Co3Ni3Cd2C2 (Pmmm) by MACE-MPA-0 (machine-learned potential) → bulk modulus 163 GPa
δ-TiH2 (Fm-3m) by PBE (remark: without LO-TO splitting) → highest zone-center phonon 1283 cm⁻¹
SrV<sub>2</sub>B<sub>2</sub>O<sub>7</sub> (R32) by r²SCAN → largest spin moment on one atom 1.800 μB
Pb11Si (P1) by PET-OMat-S (machine-learned potential) → shear modulus (Hill average) 8.21 GPa, Young's modulus (Hill average) 22.92 GPa